Calculated properties

tetragonal monoammonium phosphate, p-type carriers by HSE06+SOC (remark: The holes are so heavy that they may hop rather than move in bands, which the calculation assumes) → maximum PF/τ at room temperature 12 ×10¹⁰ W/(m K² s), maximum PF/τ at 600 K 12 ×10¹⁰ W/(m K² s), maximum PF/τ at 900 K 11 ×10¹⁰ W/(m K² s)
Ba2MoO5 (Pna21) by DFT (r2SCAN) → mean atomic volume 15 A^3/atom
La3InS6 (P21212) by DFT (r2SCAN) → F_vib including zero-point energy at 50 K 32 meV/atom, F_vib including zero-point energy at 100 K 28 meV/atom, F_vib including zero-point energy at 200 K 9 meV/atom, F_vib including zero-point energy at 298 K -20 meV/atom, F_vib including zero-point energy at 600 K -153 meV/atom, F_vib including zero-point energy at 1000 K -388 meV/atom
Ca2FeAlAsO3 (P4/nmm) by DFT (r2SCAN) → NN Al–O separation 1.79 Å, NN Ca–O separation 2.25 Å, NN Fe–As separation 2.43 Å
Mn3Sb4(N2H4)2(OH)2S8 (P-1) by r2SCAN+rVV10 and PBEsol+U → vibrational frequency with the highest IR intensity 3505 cm-1, maximum IR mode intensity 4253 km/mol, total IR intensity 17224 km/mol, highest infrared-active longitudinal optical mode frequency 3516 cm-1
manganese selenophosphate (MnPSe3) (R-3) by r2SCAN+rVV10 → Mn RMS displacement per axis at 0 K 0.054 Å, P RMS displacement per axis at 0 K 0.047 Å, Se RMS displacement per axis at 0 K 0.045 Å
rock-salt yttrium(III) nitride by DFT (r2SCAN) → electronic dielectric constant 9.56, ionic dielectric constant ε_ion 69.4, index of refraction (n) 3.09, double refraction 0.000, below-bandgap Fresnel reflectance 0.261, electronic polarizability 5.19 Å³ per formula unit
Na2SiO2(OH)2·4H2O (P-1), p-type carriers by r2SCAN+SOC (remark: The holes are so heavy that they may hop rather than move in bands, which the calculation assumes) → S at carrier concentration 1e+18 cm⁻³ and T = 900 K 862 uV/K, S at carrier concentration 1e+19 cm⁻³ and T = 900 K 664 uV/K, S at carrier concentration 1e+20 cm⁻³ and T = 900 K 465 uV/K, S at carrier concentration 1e+21 cm⁻³ and T = 900 K 268 uV/K
hafnium carbodiimide (Hf(CN2)2) (Pbcn), free carriers (electrons) by HSE06+SOC → S at carrier concentration 1e+18 cm⁻³ and T = 900 K -724 uV/K, S at carrier concentration 1e+19 cm⁻³ and T = 900 K -526 uV/K, S at carrier concentration 1e+20 cm⁻³ and T = 900 K -332 uV/K, S at carrier concentration 1e+21 cm⁻³ and T = 900 K -162 uV/K
MnAl2Se2S2 (C2) by DFT (r2SCAN) → mean phonon frequency ⟨ω⟩ for Mn atoms 159 cm-1, mean phonon frequency ⟨ω⟩ for Al atoms 321 cm-1, mean phonon frequency ⟨ω⟩ for Se atoms 148 cm-1, mean phonon frequency ⟨ω⟩ for S atoms 252 cm-1
Mg2Al3CrS8 (R-3m), calculated at 300 K by DFT (r2SCAN) → intragrain lattice thermal conductivity along a for a grain size of 100 nm 6.4 W m⁻¹ K⁻¹, intragranular κ_lat along the b axis (grain size 100 nm) 6.4 W m⁻¹ K⁻¹, c-axis lattice thermal conductivity of a single 100 nm grain 7.2 W m⁻¹ K⁻¹
SrYAgTe3 (Pnma) by r2SCAN+rVV10 → highest lattice vibrational frequency 195 cm-1, maximum longitudinal phonon frequency at the Gamma point 195 cm-1, ⟨ω_ph⟩ 101 cm-1, Debye temperature from the mean phonon frequency 194 K, largest phonon DOS gap 0 cm-1, zero-point energy 18.8 meV/atom
InAl3N4 (Cm), electrons by HSE06+SOC → S at carrier concentration 1e+18 cm⁻³ and T = 900 K -467 uV/K, S at carrier concentration 1e+19 cm⁻³ and T = 900 K -273 uV/K, S at carrier concentration 1e+20 cm⁻³ and T = 900 K -108 uV/K
scheelite SrWO4 (I41/a), holes by PBEsol on HSE06 bands+SOC (remark: The power factor isn't converged with the carriers' mesh of wavevectors; At their thermal speed the carriers would travel less than 0.5 nm between collisions, so transport in bands, which the calculation assumes, doesn't hold) → total density-of-states effective mass at room temperature 3.7 m0, 300 K effective density of states of the band 18 ×10¹⁹ per cm³, modelled thermopower at room temperature for a carrier density of 1 × 10¹⁸ cm⁻³ 630 uV/K, electronic dielectric constant 3.20, static relative permittivity 9.3, phonon cutoff energy 114 meV
Ag2Mn(BO3)2 (R-3), calculated at 600 K by r2SCAN+U → 100 × F_cubic/F_harmonic at classical thermal displacements 20, Γ_4ph as a percentage of Γ_total for heat-carrying phonons 26, percentage of lattice thermal conductivity from wave-like tunnelling 29
cristobalite-type boron arsenate (I-4), calculated at 300 K by DFT (r2SCAN) → 100 × F_cubic/F_harmonic at classical thermal displacements 13, Γ_4ph as a percentage of Γ_total for heat-carrying phonons 13, percentage of lattice thermal conductivity from wave-like tunnelling 0.00
Mg2MnF6 (P-31m), calculated at 300 K by r2SCAN+U → lattice thermal conductivity κ_L 8.1 W m⁻¹ K⁻¹, lattice thermal conductivity κ_pure of isotopically pure material 8.2 W m⁻¹ K⁻¹, κ_lat (grain size 100 nm) 6.1 W m⁻¹ K⁻¹, lattice component of thermal diffusivity 2.7 mm²/s, isochoric heat capacity per unit volume 2.98 MJ/(m³ K), heat-capacity-weighted anharmonic phonon linewidth as a percentage of frequency 1.7
tetragonal lanthanum orthovanadate (I41/amd), calculated at 600 K by DFT (r2SCAN) → 100 × F_cubic/F_harmonic at classical thermal displacements 20, Γ_4ph as a percentage of Γ_total for heat-carrying phonons 14, percentage of lattice thermal conductivity from wave-like tunnelling 11
AgMgPO4 (I-4) by DFT (r2SCAN) → C16 0.8 GPa
Pt2Al (Pnma) by DFT (r2SCAN) → dω/dP of the highest-frequency phonon 2.9 cm-1/GPa, Gruneisen parameter of the highest phonon mode 1.99, γ_min for phonon modes with ω ≥ 50 cm-1 1.9, incompressibility 223 GPa
Ga2Se2S (Imm2), at 600 K by r2SCAN+rVV10 → 100 × F_cubic/F_harmonic at classical thermal displacements 25, Γ_4ph as a percentage of Γ_total for heat-carrying phonons 21, percentage of lattice thermal conductivity from wave-like tunnelling 2
dipotassium trisulfide (K2S3) (Cmc21) by r2SCAN and r2SCAN+rVV10 (remark: signs depend on the cell's orientation) → EO coefficient r33 13.2 pm/V, EO coefficient r51 10.0 pm/V, EO coefficient r13 7.88 pm/V, EO coefficient r23 1.76 pm/V, EO coefficient r42 1.73 pm/V
lithium aluminium chloride (LiAlCl4) (P21/c) by DFT (r2SCAN) → rms displacement u_rms of Cl along [100] at T = 298 K 0.171 Å, rms displacement of Cl along the b axis at 298 K 0.205 Å, rms thermal displacement of Cl atoms parallel to c at 298 K 0.187 Å
ZnInAlO4 (Cmcm) by hybrid DFT (HSE06) → electronic dielectric constant 3.50, index of refraction (n) 1.87, double refraction 0.032, below-bandgap Fresnel reflectance 0.092, electronic polarizability 8.74 Å³ per formula unit